At the DD-PBE0 on HSE06 geometries level, the Ca(Zr)-F(O) associate in m-ZrO2 (charge 0, spin 1/2, on the O site with 3 Zr at a mean 2.09 Å, about C1 symmetry, nucleus: Ca with 1 F at 2.23 Å and 6 O at 2.26 to 2.40 Å, part of the defect, 2.36 Å from the atom with the most spin) (remark: this charge is never the stable one; the sign means little, as η is near 1) shows a quadrupole coupling eQVzz/h of ⁴³Ca of 3.12 MHz. At the r²SCAN on HSE06 geometries level, Ca on Al's site in alpha-Al2O3 (R-3c) (charge +2, spin 3/2, about C3 symmetry, nucleus: Ca with 6 O at 2.16 to 2.27 Å, part of the defect, 4.12 Å from the atom with the most spin) (remark: the ground state is unsure) shows a quadrupole coupling eQVzz/h of ⁴³Ca of -1.66 MHz and a net spin on the atom (in its Voronoi cell) of 0.038 electrons. At the HSE06 level, the B(Ga)-Ca(Ga) associate in wurtzite GaN (P6_3mc, No. 186) (charge 0, spin 1/2, about Cs symmetry, nucleus: Ca with 4 N at 2.22 to 2.29 Å, part of the defect, 3.14 Å from the atom with the most spin) shows a quadrupole coupling eQVzz/h of ⁴³Ca of -1.75 MHz, a field-gradient asymmetry η of 0.38 and a net spin on the atom (in its Voronoi cell) of 0.000 electrons. At the PBEsol on HSE06 geometries level, Ca on Hf's site next to N on O's site in monoclinic HfO2 (P21/c) (charge +1, spin 1, on the O site with 3 Hf at a mean 2.08 Å, about C1 symmetry, nucleus: Ca with 6 O at 2.14 to 2.43 Å and 1 N at 2.37 Å, part of the defect, 2.37 Å from the atom with the most spin) shows a quadrupole coupling eQVzz/h of ⁴³Ca of -2.70 MHz and a net spin on the atom (in its Voronoi cell) of 0.027 electrons. At the HSE06 level, the Ca(Y)-N(O) associate in cubic Y2O3 (Ia-3, No. 206) (charge -1, spin 1/2, on the Y site with 6 O at a mean 2.28 Å, about C1 symmetry, nucleus: Ca with 5 O at 2.29 to 2.41 Å and 1 N at 2.51 Å, part of the defect, 2.51 Å from the atom with the most spin) shows a quadrupole coupling eQVzz/h of ⁴³Ca of 2.08 MHz, a field-gradient asymmetry η of 0.53, a net spin on the atom (in its Voronoi cell) of 0.033 electrons, a net s spin on the atom (in its PAW sphere) of 0.004 electrons, a net p spin on the atom (in its PAW sphere) of 0.005 electrons and a net d spin on the atom (in its PAW sphere) of 0.014 electrons.